Simulation summary

crystal & symmetry & method & result \\
\hline
Pb2CaTeO6 & P21/c & r2SCAN shifted to the HSE06 gap + SOC & long-wavelength refractive index 2.19; ε∞ 4.80; refractive index at a wavelength of 589 nm 2.27; long-wavelength birefringence 0.050; birefringence at 589 nm 0.060; Abbe number 20 \\
LaSc2Ag2 & P4/mbm & r2SCAN & incompressibility 65 GPa \\
La8Rh5Ag & I-4 & r2SCAN & volume 26.7 Å³/atom \\
ZrGaF5 & C2/c & r2SCAN & electron effective mass m* 4.70 m₀ \\
Gd3N2S & P-3m1 & r2SCAN & ρλ product along the least favorable axis 103 ×10⁻¹⁶ Ω m²; spin polarization P of the electric current 12 % \\
C16H11NO2 & P-1 & r2SCAN+rVV10 & Pugh's ratio B/G 2.39; P-wave velocity VP 4.41 km/s; transverse elastic wave velocity vt 2.28 km/s; average sound velocity 2.56 km/s; Debye characteristic temperature 362 K; glass limit of κ_lat 1.1 W/(m·K) \\
IrMg2Si & P63/mmc & r2SCAN & DOS at the Fermi level 0.18 per eV per atom \\
RhCu2Ba2O6 & C2/m & r2SCAN+U & main component Vzz of the EFG tensor at Ba -2.69 ×10²¹ V/m²; asymmetry parameter η of the Ba EFG tensor 0.47; modulus of the barium nuclear quadrupole coupling e²Qq/h 15.3 MHz; highest nuclear quadrupole resonance frequency of barium 7.95 MHz; main component Vzz of the EFG tensor at Cu 3.90 ×10²¹ V/m²; asymmetry parameter η of the Cu EFG tensor 0.85 \\
URbCsO4 & I4mm & r2SCAN & heat of formation -2.83 eV atom⁻¹ \\
Sc3Zn3N & Fd-3m & r2SCAN & modulus of the nitrogen nuclear quadrupole coupling e²Qq/h 0.258 MHz; highest nuclear quadrupole resonance frequency of nitrogen 0.193 MHz \\
Ni4CuN & C2/c & r2SCAN & Ni 3d partial density of states at the Fermi level per eV per Ni atom 0.61; Cu 3d partial density of states at the Fermi level per eV per Cu atom 0.20; N 2p partial density of states at the Fermi level per eV per N atom 0.26 \\
URb5F9 & Cmc21 & r2SCAN+U & heat of formation -3.35 eV atom⁻¹ \\
Ba5GaRh2O11 & Pnma & HSE06 & calculated E_gap 1.08 eV \\
Ti3La3O8Se2 & P21/m & r2SCAN+U & incompressibility 108 GPa \\
V3SiN & Cmcm & r2SCAN & ρλ product along the least favorable axis 18.4 ×10⁻¹⁶ Ω m² \\
Mn3CuLa4O12 & P-1 & HSE06 & calculated E_gap 0.00 eV \\